First-principles data

| Formula | Space group | Case | expt. | Functional | Theoretical E_gap [eV] |
|---|---|---|---|---|---|
| Au3 Ti2 | I4/mmm | - | - | PBEsol | 0.00 |
| Mo1 Ta3 | C2/m | - | - | N12 | 0.00 |
| zinc-blende ZnS | F-43m | - | band gap 3.6 eV (sphalerite) | M11-L | 2.08 |
| Te1 Zr1 | - | thin film exposing the (110) face, t ≈ 10 Å, outermost Te atoms replaced with S | - | HISS | 0.00 |
| AgCd2GaS4 | I-42m | - | AgCd2GaS4 (orthorhombic): optical gap 2.15 eV (300 K, n-type) | HSE12 | 2.44 |
| Rb2ZrBr6 | Fm-3m | (111) surface, 6.1 Å film | - | evGW0@r2SCAN | 6.75 |
| Al1 C2 Hf4 Te1 | P-6m2 | - | - | HSE06 | 0.00 |
| Nb1 Ru1 Ta2 | Fm-3m | - | - | PBEsol | 0.00 |